Compound & Space group & Case & Functional & Result \\
\hline
(100)-oriented CdZn2S2Se surface & I-4m2 & t_film = 7.9 Å & PBEsol & IP 5.82 eV \\
InGaSb2 & P3m1 & (11-20) surface, 4.5 Å film & PBE & CBM depth below vacuum 3.54 eV \\
Zr3Nb2Ga3 & P6_3/mcm & Sn_Ga center, substituted fraction x = 1/12 & PBEsol & unit-cell edge length a 7.957 angstrom; c-axis lattice parameter 5.418 angstrom; mean dopant-site bond length (CN = 11) 2.935 angstrom; lattice volume change on a per-atom basis 1.251 % \\
HfNi2Si2 & I4/mmm & (100) surface, 7.5 Å film & PET-OMat-S (machine-learned potential) & surface formation energy 2.10 J/m^2 \\